Calculated properties

Q: What does DFT (PBEsol) give for randomly placed Al vacancies in Al2La [Fd-3m] (5.9 per 100 lattice sites, or 9% of the Al sites)?
A: The typical La–La nearest-neighbor distance is 3.44 angstrom, the typical d$_{NN}$(La→Al) is 3.29 angstrom and the typical Al–Al nearest-neighbor distance is 2.81 angstrom.